Simulation summary

## adsorbed Au cluster of size n = 2 on Ru(0001), unreacted with the surface
r2SCAN+rVV10 results
remark: this method missed its lab check; the program warned about an electronic state
energy of the heaped or upright form less the flat-lying form: 1.98 eV

## a-In–Ga–Zn–O with cation ratio In:Ga:Zn = 2:2:1, O atom (bonded to 3 In and 1 Zn at 2.06 to 2.29 Å), defect-free, quenched sample 3
r²SCAN results
remark: such values missed their lab check; a learned potential made the glass
¹⁷O quadrupole coupling C_Q (eQV_zz/h): 1.99 MHz
quadrupolar asymmetry parameter η_Q: 0.75

## the gas-phase reaction Mg(NEtMe)2 → MgH(NEtMe) + MeN=CHMe
r2SCAN-D4//PBE0-D3(BJ) results
remark: not checked against measurements; the saddle lies below the separated products
H_TS − H_reactants at 298 K, single step: 104.2 kJ mol⁻¹

## a free-standing (011) film of 5 cation layers cut from polar orthorhombic (Pmn21) HfO2, indexed on a 3.4 × 5.1 × 3.8 Å cell, with 1 × (OH⁻ added on the positive face and H⁺ added on the negative face) per 43 Å² cell, faces named by its polarization as cut
PBEsol on r2SCAN+rVV10 geometries results
remark: not checked against measurements; the film left that phase as it relaxed, and what it became depends on the search
surface excess energy per unit area relative to the parent crystal and gaseous H2O at 0 K, averaged over both sides: 0.852 J/m^2
total energy referenced to the bulk monoclinic (P21/c) crystal and isolated H2O molecules at T = 0 K: 346.2 meV per cation

## wurtzite AlN with Zn on 16.7% of the cation sites and Ta on 8.33% of the cation sites, stress-free, one quasi-random Al36Zn8Ta4N48 cell, lowest unconstrained path found for polarization reversal in 48 formula units
DFT-LDA results
remark: not checked against measurements
activation barrier for ferroelectric switching: 81.8 meV per formula unit

## shorted metal-ferroelectric-metal structure of Pca2_1 Hf0.5Zr0.5O2(001) with Mo(110) as top and bottom electrodes, 8 cation planes thick, ordered alloy, bcc Mo strained to fit the film, abrupt single-domain model, polarization counted from cubic fluorite, with 1 O added for each outermost cation at its top interface, polarized away from the top interface
r2SCAN+rVV10 results
remark: not checked against measurements; includes any change in the interface's reconstruction
O insertion energy at the stoichiometric interface (μ_O from O2 at 0 K, no correction applied): -4.04 eV per O added

## an adlayer of Cp on N/Ti-terminated TiN(100), 1.07 nm² cell
RPBE//rev-vdW-DF2 results
remark: not checked against measurements
mean energy of formation per adsorbate from CH4(g) and H2(g) at 0.9 per nm²: 6.36 eV
mean energy of formation per adsorbate from CH4(g) and H2(g) at 1.9 per nm²: 6.41 eV
mean energy of formation per adsorbate from CH4(g) and H2(g) at 2.8 per nm²: 6.46 eV
mean energy of formation per adsorbate from CH4(g) and H2(g) at 3.7 per nm²: 6.96 eV

## reaction Ir(hfac)* + O* → Ir(CF3C(O)CC(CF3)O)* + OH* on Ir(211), hfac: hexafluoroacetylacetonate
r2SCAN+rVV10//rev-vdW-DF2 results
remark: the same calculation in rev-vdW-DF2 missed its lab check
reaction barrier referenced to the separately adsorbed reactants: 1.60 eV

## adlayer of atomic Al on Al-terminated θ-CuAl2(001), 1.46 nm² cell
RPBE//rev-vdW-DF2 results
remark: not checked against measurements
adlayer formation energy per adsorbate at 0.7/nm², with bulk Al as the reference state: 0.04 eV
adlayer formation energy per adsorbate at 10.9/nm², with bulk Al as the reference state: 0.01 eV
adlayer formation energy per adsorbate at 13.7/nm², with bulk Al as the reference state: 0.01 eV
adlayer formation energy per adsorbate at 14.4/nm², with bulk Al as the reference state: 0.01 eV
adlayer formation energy per adsorbate at 15.1/nm², with bulk Al as the reference state: 0.02 eV
adlayer formation energy per adsorbate at 15.7/nm², with bulk Al as the reference state: 0.03 eV

## gaseous Ga2(C8H18As)2(Et)4 in the saturated vapor over solid Ga2(C8H18As)2(Et)4 (C8H18As has SMILES CC(C)(C)[As-]C(C)(C)C), molecular crystal, space group P2/c, 2 formula units per primitive cell, hypothetical packing copied from the In analogue
r2SCAN-D4//rev-vdW-DF2 results
remark: the same calculation in rev-vdW-DF2 missed its lab check on differences between like compounds; melting and decomposition are ignored; this method overstates metal-organics' vapor pressures, on average over tenfold
mole fraction in the saturated vapor at a total pressure of 1 Torr: 0.99

## 4H-SiC, Hg-for-Si substitution (Hg_Si), on the hexagonal site of Si, net spin 1 μB at charge -1 and 0 μB at charge -2
HISS results
remark: such values missed their lab check
photon energy of vertical emission on electron capture at charge -1, if radiative: 1.51 eV
vertical defect-to-conduction-band transition energy, initial charge -2: 2.20 eV
classical (Franck-Condon) emission energy for radiative hole capture at charge -2: 1.48 eV
vertical hole photoionization energy of the defect in charge state -1: 2.17 eV

## WBr2* → WBr* + Br* on the Si-terminated tetragonal WSi2(112) surface
rev-vdW-DF2 results
remark: this method missed its lab check
reaction barrier measured from the adsorbed reactant: 0.38 eV